formula; space group; theory; remark; transverse acoustic velocity vT in polycrystalline form [km s⁻¹]; elastic Debye temperature θD [K]
SrCl4; P-1, No. 2; PBEsol; -; 1.288; 139.8
V2W3Sn; Cmmm; PET-MAD-S 1.6 (machine-learned potential); -; 2.361; 315.3
CsKLi2Cd2O4; Cm, No. 8; SevenNet-l3i5 (machine-learned potential); -; 1.831; 236.3
Pd4SeS3; P-1, No. 2; PET-MAD-S 1.6 (machine-learned potential); -; 2.139; 274.6
Cd4Zn6Se3STe6; Cm; Stillinger-Weber (force field); -; 2.092; 230.2
MgCdZn4P4; C2/m, No. 12; PET-OMat-S (machine-learned potential); -; 2.315; 293.7
K4Li2AsSb; Amm2, No. 38; PBEsol; -; 1.960; 204.1
Ga2MnWO8; Cmmm, No. 65; PBEsol; -; 3.751; 574.5
NbMo3WAl; Cm, No. 8; PET-OMat-S (machine-learned potential); -; 2.816; 371.6
Cs2Cd2SPo2; C2/m, No. 12; PBEsol; -; 1.178; 116.3
Pt12Si3Ge; Cm, No. 8; PET-OMat-S (machine-learned potential); -; 1.735; 234.8
Tl8S2TeSe; P-1, No. 2; HSE06; doubtful: it relaxed to a cell whose proportions differ from the given one's by over 8%; 0.868; 87.86
K2TeI2Br2; Fmmm, No. 69; PET-MAD-S 1.6 (machine-learned potential); -; 1.181; 115.4
V5Co8; R-3m; PBEsol; -; 3.858; 572.3
Ti2Ta2CoRu3Al8; Fmm2; PET-OMat-S (machine-learned potential); -; 3.019; 400.7
Cd5Se2STe2; Imm2, No. 44; Stillinger-Weber (force field); -; 2.169; 232.7
Cd3ZnSe3Te; Cm, No. 8; PBEsol; -; 1.701; 187.6
Sr3Co2O4Cl2; I4/mmm; PBEsol; -; 2.787; 371.7
Mg3Cd3SSe5; Cm, No. 8; r2SCAN; -; 1.958; 219.0
Ti6W3CoNi2; Cmmm; EAM (force field); -; 2.674; 357.0
Sr4AgAu3Bi4; P-43m, No. 215; AM05; -; 1.612; 172.9
TaWMo2Ge4Si4; Imm2, No. 44; PET-OMAD-S (machine-learned potential); -; 3.841; 519.6
TaNb3Ni4Si4; Pm; r2SCAN; -; 3.552; 497.7
Ru2Cu7PtAl4; Amm2; MACE-MPA-0 (machine-learned potential); -; 1.679; 238.8